{"formula": "SrAuZn3", "sg": "Fmm2", "xc": "optPBE-vdW", "cell volume per atom [Å3/atom]": 21.6}
{"formula": "Ca2Ga3Si", "sg": "Cm", "xc": "PET-OMAD-S (machine-learned potential)", "lowest zone-center optical phonon frequency (negative if imaginary) [cm⁻¹]": 95.50}
{"formula": "WRuAl", "sg": "P3112", "case": "using the WCuAl cell parameters", "xc": "WC", "DOS within ~0.2 eV of EF [states/eV per atom]": 0.695}
{"formula": "In2AlGaN3Sb", "sg": "Pm", "xc": "HISS", "calculated band gap [eV]": 0.00}